monoclinic CaBiO₃ [P2₁/c] by r²SCAN+rVV10 → max ν_NQR(²⁰⁹Bi) 13.4 MHz